Computed values

Task: estimate the PBEsol result for a (111)-oriented surface of L12 Cu₃Ag (t_film = 4.3 Å).
Answer: E_surf 1.36 J/m2